{"compound": "cubic Li8Be4Sn3Ge", "space_group": "P-43m", "method": "rSCAN", "remark": "doubtful: it includes the strain energy of another functional's geometry", "energy of mixing ΔE_mix (reference states: Li2BeSn and Li2BeGe, both in space group F-43m) [meV per atom]": 8.301}